Computed values

La4PdZn(101) in P4/mcc, 7.0 Å thin film by HSE06 => density of states within about 0.2 eV of the Fermi energy 0.953 states/eV per atom
MgIn2As2, (10-10)-oriented slab, roughly 10 angstroms thick, using the ordered phase's crystallographic axes by WC (remark: doubtful) => density of states within about 0.2 eV of the Fermi energy 0.603 states/eV per atom